Calculations on the gas-phase dissociative ionization e⁻ + RuCp(dmpd) → RuCp⁺ + dmpd + 2 e⁻ (dmpd: 2,4-dimethylpentadienyl) with r2SCAN-D4//ωB97X-D3(BJ) (remark: not checked against measurements) yield a thermochemical threshold at 0 K of 10.82 eV.

With r2SCAN-D4//ωB97X-D3(BJ), we obtain for the gas-phase ion-pair formation e⁻ + Ti(NMe2)2(OH)2 → Ti(NMe2)(OH)2⁺ + NMe2⁻ + e⁻ (remark: not checked against measurements) a thermochemical threshold at 0 K of 9.04 eV.

Calculations on the gas-phase dissociative electron attachment e⁻ + Si(iBu)Cl2 → Si(iBu)Cl⁻ + Cl with CCSD(T)//ωB97X-D3(BJ) (remark: not checked against measurements) yield a thermochemical threshold at 0 K of 2.40 eV.

Calculations on the gas-phase dissociative electron attachment e⁻ + TaF5(NMe3) → TaF4(NMe3)⁻ (as loosely held pieces) + F with ωB97M-V//ωB97X-D3(BJ) (remark: not checked against measurements) yield a thermochemical threshold at 0 K of 5.30 eV.

Calculations on the gas-phase dissociative ionization e⁻ + Ti(iPr)Cl3 → TiCl3⁺ + iPr + 2 e⁻ with B2GP-PLYP-D3(BJ)//ωB97X-D3(BJ) (remark: not checked against measurements) yield a thermochemical threshold at 0 K of 10.94 eV.

With B2GP-PLYP-D3(BJ)//ωB97X-D3(BJ), we obtain for the gas-phase ion-pair formation e⁻ + CHCl2I → CCl2I⁺ + H⁻ + e⁻ (remark: not checked against measurements) a thermochemical threshold at 0 K of 11.06 eV.

With r2SCAN-D4//ωB97X-D3(BJ), we obtain for the gas-phase dissociative electron attachment e⁻ + InMe2(NEtMe) → InMe(NEtMe)⁻ + CH3 (remark: not checked against measurements) a thermochemical threshold at 0 K of 0.88 eV.

Calculations on the gas-phase ion-pair formation e⁻ + InH(OiPr) → InH⁻ + OiPr⁺ (rearranged) + e⁻ with PBE0-D3(BJ)//ωB97X-D3(BJ) (remark: not checked against measurements) yield a thermochemical threshold at 0 K of 7.12 eV.

With ωB97M-V//ωB97X-D3(BJ), we obtain for the CuCl⁻ + NH3 channel of dissociative attachment to CuCl(NH3) in the gas phase (remark: not checked against measurements) a thermochemical threshold at 0 K of 0.45 eV.

With B2GP-PLYP-D3(BJ)//ωB97X-D3(BJ), we obtain for the gas-phase dissociative ionization e⁻ + AlMeBr → AlMe + Br⁺ + 2 e⁻ (remark: not checked against measurements) a thermochemical threshold at 0 K of 14.63 eV.

With ωB97M-V//ωB97X-D3(BJ), we obtain for the electron-induced cleavage of a free Sb(CF3)3 molecule into neutral Sb(CF3)2, the CF3⁺ fragment ion and 2 outgoing electrons (remark: not checked against measurements) a thermochemical threshold at 0 K of 11.28 eV.

Calculations on the electron-induced dipolar dissociation of gaseous Ni(O)H into H⁻ and NiO⁺ with ωB97M-V//ωB97X-D3(BJ) (remark: not checked against measurements; a ground state's spin is unsure) yield a thermochemical threshold at 0 K of 10.49 eV.

With r2SCAN-D4//ωB97X-D3(BJ), we obtain for the gas-phase ion-pair formation e⁻ + GeMe3(OSiMe3) → GeMe3⁺ + OSiMe3⁻ + e⁻ (remark: not checked against measurements) a thermochemical threshold at 0 K of 8.13 eV.

With PBE0-D3(BJ)//ωB97X-D3(BJ), we obtain for the gas-phase ion-pair formation e⁻ + Ta(NtBu)F3 → TaF3⁻ + NtBu⁺ (rearranged) + e⁻ (remark: not checked against measurements) a thermochemical threshold at 0 K of 11.05 eV.

With r2SCAN-D4//ωB97X-D3(BJ), we obtain for the gas-phase dissociative ionization e⁻ + BMeI2 → BMeI⁺ + I + 2 e⁻ (remark: not checked against measurements) a thermochemical threshold at 0 K of 10.00 eV.

Calculations on the gas-phase dissociative electron attachment e⁻ + SiMe(OEt)3 → SiMe(OEt)2 + OEt⁻ with PBE0-D3(BJ)//ωB97X-D3(BJ) (remark: not checked against measurements) yield a thermochemical threshold at 0 K of 3.45 eV.

Calculations on the electron-induced dipolar dissociation of gaseous SnBrI2 into I⁻ and SnBrI⁺ with B2GP-PLYP-D3(BJ)//ωB97X-D3(BJ) (remark: not checked against measurements) yield a thermochemical threshold at 0 K of 7.03 eV.

Calculations on the gas-phase dissociative ionization e⁻ + Ti(SMe)4 → Ti(SMe)3⁺ + SMe + 2 e⁻ with B2GP-PLYP-D3(BJ)//ωB97X-D3(BJ) (remark: not checked against measurements) yield a thermochemical threshold at 0 K of 9.94 eV.

Calculations on the gas-phase dissociative ionization e⁻ + Ir(OMe)2 → Ir(OMe) + OCH3⁺ (rearranged) + 2 e⁻ with r2SCAN-D4//ωB97X-D3(BJ) (remark: not checked against measurements; a ground state's spin is unsure) yield a thermochemical threshold at 0 K of 11.05 eV.

With r2SCAN-D4//ωB97X-D3(BJ), we obtain for dissociative electron attachment to gas-phase WO(NH2)2 forming NH2⁻ and WO(NH2) (remark: not checked against measurements) a thermochemical threshold at 0 K of 3.89 eV.

With ωB97M-V//ωB97X-D3(BJ), we obtain for the gas-phase dissociative ionization e⁻ + TiCl2(NMe2) → TiCl(NMe2)⁺ + Cl + 2 e⁻ (remark: not checked against measurements) a thermochemical threshold at 0 K of 11.56 eV.

Calculations on the gas-phase dissociative ionization e⁻ + HfCl2(OtBu) → HfCl(OtBu) + Cl⁺ + 2 e⁻ with r2SCAN-D4//ωB97X-D3(BJ) (remark: not checked against measurements; the spin-orbit correction may lower a closed shell slightly too much) yield a thermochemical threshold at 0 K of 18.47 eV.

Calculations on the gas-phase dissociative ionization e⁻ + HfEt(NMe2) → Hf(NMe2) + C2H5⁺ + 2 e⁻ with B2GP-PLYP-D3(BJ)//ωB97X-D3(BJ) (remark: not checked against measurements; the spin-orbit correction may lower a closed shell slightly too much) yield a thermochemical threshold at 0 K of 10.90 eV.

With B2GP-PLYP-D3(BJ)//ωB97X-D3(BJ), we obtain for the gas-phase dissociative electron attachment e⁻ + ZnEt(CF3) → ZnEt + CF3⁻ (remark: not checked against measurements) a thermochemical threshold at 0 K of 1.43 eV.

Calculations on the gas-phase dissociative electron attachment e⁻ + TeI4 → TeI3⁻ + I with ωB97M-V//ωB97X-D3(BJ) (remark: not checked against measurements) yield a thermochemical threshold at 0 K of -2.87 eV.

With r2SCAN-D4//ωB97X-D3(BJ), we obtain for the gas-phase dissociative electron attachment e⁻ + Mo(NtBu)2Cl → Mo(NtBu)Cl⁻ + NtBu (remark: not checked against measurements) a thermochemical threshold at 0 K of 3.52 eV.

Calculations on dissociative electron attachment to gas-phase ReO2H yielding O⁻ and Re(O)H with B2GP-PLYP-D3(BJ)//ωB97X-D3(BJ) (remark: not checked against measurements; a ground state's spin is unsure) yield a thermochemical threshold at 0 K of 5.53 eV.

With r2SCAN-D4//ωB97X-D3(BJ), we obtain for the gas-phase dissociative electron attachment e⁻ + Cu(OtBu) → Cu + OtBu⁻ (remark: not checked against measurements) a thermochemical threshold at 0 K of 0.94 eV.

Calculations on the gas-phase dissociative ionization e⁻ + Hf(vinyl)Cl3 → Hf(vinyl)Cl2⁺ + Cl + 2 e⁻ with PBE0-D3(BJ)//ωB97X-D3(BJ) (remark: not checked against measurements) yield a thermochemical threshold at 0 K of 12.12 eV.

With B2GP-PLYP-D3(BJ)//ωB97X-D3(BJ), we obtain for the gas-phase dissociative ionization e⁻ + Co(tBu-dad) → Co⁺ + tBu-dad + 2 e⁻ (tBu-dad: 1,4-di-tert-butyl-1,4-diazabutadiene) (remark: not checked against measurements; a ground state's spin is unsure) a thermochemical threshold at 0 K of 9.50 eV.

With PBE0-D3(BJ)//ωB97X-D3(BJ), we obtain for Cl⁺ fragment ion production via e⁻ + SiOCl(OH) → SiO(OH) + Cl⁺ + 2e⁻ in the gas phase (remark: not checked against measurements) a thermochemical threshold at 0 K of 17.39 eV.

With ωB97M-V//ωB97X-D3(BJ), we obtain for dissociative electron attachment to gas-phase SiCl2(NH2) forming NH2⁻ and SiCl2 (remark: not checked against measurements) a thermochemical threshold at 0 K of 1.94 eV.